DFT results

gaseous SiCl3(NHtBu)⁻, doublet, anion of: (tert-butylamino)trichlorosilane by ωB97X-D3(BJ) => θ_max(Cl–Si–N) 109 °